First-principles data

* Mo adatom layer on the Si-terminated (112) face of tetragonal-phase MoSi$_2$, 1.24 nm² surface supercell: rev-vdW-DF2 (remark: not checked against measurements; the surface itself rearranges; at best metastable in rev-vdW-DF2; lies above a mixture of thinner and denser layers in rev-vdW-DF2) mean formation energy per adsorbate (9.7 per nm², against Mo(s)) 0.62 eV